At the r2SCAN+rVV10 level, Pca2₁ ZrO2 with 6.25% K on cation sites, compensated by vacancies on 4.69% of O sites (σ = 0, Zr30K2O61 SQS (one configuration), monodomain, direction 1 = longest axis, direction 3 = +P defined from the fluorite structure) (remark: not checked against measurements; a more distorted form of the stress-free polar phase is lower) shows a piezoelectric charge coefficient (d33) of -2.1 pm/V, a piezoelectric charge coefficient (d31) of -1.2 pm/V, a piezoelectric charge coefficient (d32) of -5.0 pm/V, a piezoelectric charge coefficient (d15) of -2.7 pm/V, a piezoelectric charge coefficient (d24) of 6.4 pm/V and a film piezoelectric modulus d33,f under substrate clamping, along c of -4.12 pm/V.
According to DFT-r2SCAN, interstitial hydrogen near the SiO2/Si(110) heterointerface (7.7 Å deep in the Si from interface 1, bonds to 2 Si at charge +1 vs. 1 Si at charge -1) (remark: one site in one model; the same calculation in HSE06 missed its lab check) has a +1/-1 CTL with respect to the VBM of Si of 0.57 eV.
According to HSE06 on r2SCAN geometries, an In atom (neighbours O at 2.02, 2.10, 2.18 and 2.23 Å; H at 1.88 Å; nearest metal In at 3.24 Å; 1.88 Å from the defect) at an O vacancy holding two H (charge 0; as two H on metals; the missing O was bonded to 4 In; nearest metals In at 2.1 Å, In at 2.3 Å, In at 2.3 Å, In at 2.5 Å and Zn at 3.5 Å) in amorphous InGaZnO4 of low density (5.53 g/cm³) (remark: such values missed their lab check, which had only other elements; a learned potential made the glass; the structure isn't a minimum in HSE06) has a QCC C_Q for In-115 of -304 MHz and a quadrupolar asymmetry of 0.24.
At the DFT-HSE06 level, O-deficient site (V_O) with added N close to the a-Al2O3/a-InGaZnO4 interface (d_int = 0.2 Å (in a-InGaZnO4, from interface #1)) (remark: one site in one model; a metastable level; includes a wider rearrangement of the stack; this method missed its lab check) shows a (+3/+2) charge transition level above the VBM of amorphous InGaZnO4 of 1.51 eV.
At the PBEsol ΔSCF on r2SCAN+rVV10 geometries level, an N atom (in C8H18MoN2; bonded to C and Mo; one of 2 alike) of the adsorbed product of the step O-H* + O-Mo(NtBu)2(NMe2)* → (O)2Mo(NtBu)2* + HNMe2 (earlier: Mo(NtBu)2(NMe2)2 binds at O-H and loses NMe2 as HNMe2) on a-SiO2 functionalized with OH at 4.1 groups/nm² (surface coverage 0.69 nm⁻²) (remark: not checked against measurements; one small patch, and a learned potential made the glass; the surface is metastable, as it has a lower form; the product may have lower forms) shows a core-level N 1s binding-energy shift (relative to N bonded to C and Mo in gaseous Mo(NtBu)2(NMe2)2) of 1.03 eV.
According to binary-encounter-Bethe (BEB) theory on Hartree-Fock orbitals with an ωB97M-V threshold, gaseous SnOF2 (name: difluorooxotin) (remark: not checked against measurements) has an electron-impact ionization rate constant (Maxwellian EEDF, Te = 2 eV) of 6.1e-17 m³/s, an electron-impact ionization rate constant (Maxwellian EEDF, Te = 3 eV) of 6.3e-16 m³/s, an electron-impact ionization rate constant (Maxwellian EEDF, Te = 5 eV) of 5.1e-15 m³/s and an electron-impact ionization rate constant (Maxwellian EEDF, Te = 10 eV) of 3.3e-14 m³/s.
At the DFT-HSE06 level, O-vacancy defect near the interface of an amorphous HfO2 film on amorphous Al2O3 (1.7 Å from interface 2 in a-HfO2, coordinated by 1 Al and 2 Hf, EF at the a-HfO2 VBM, chemical potential referenced to O2 molecules) (remark: one site in one model; not checked against measurements) shows a defect formation energy in charge state 0 of 6.56 eV.
According to ωB97M-V//ωB97X-D3(BJ), gaseous PhPO3H2 (name: phenylphosphonic acid) (remark: not checked against measurements) has a first adiabatic ionization energy of 9.20 eV.